Computed values

GGA-PBEsol gives Cs2MgI2Cl2 (space group I4/mmm) (-2.25% uniaxial strain along [100]) a static dielectric constant κ of 10.1.

GGA-PBEsol gives tetragonal HfZrGe2O8 (space group I-4) a static dielectric constant κ of 18.3.

DFT-LDA predicts that trigonal Ag2LiRhH6 (space group P-3m1) has a static dielectric constant κ of 12.6.

GGA-PBEsol predicts that orthorhombic ZnGeN2 has a static dielectric constant κ of 10.6.

GGA-PBEsol predicts that triclinic Na2BeGeSe3S (space group P1) has a static dielectric constant κ of 10.5.

r²SCAN predicts that orthorhombic Sr2CdO3 (space group Immm) (on the lattice of Ca2CdO3) has a static dielectric constant κ of 12.5.

r2SCAN+D3(BJ)-ATM gives rhombohedral NaLuP2O6 (space group R3) a static dielectric constant κ of 8.8.

GAM gives trigonal NaIrSe2 (space group P-3m1) (remark: doubtful) a static dielectric constant κ of 14.7.